Computed values

| Crystal | Space group | Functional | Voigt–Reuss–Hill shear modulus [GPa] | VRH-averaged elastic modulus E [GPa] | Frequency of the highest optical mode at Γ in the computed cell [1/cm] |
|---|---|---|---|---|---|
| Cs₂Pb₂Br₅Cl | I4/mmm | PET-MAD-S 1.6+D3(BJ) (machine-learned potential) | 8.97 | 23.64 | 216.8 |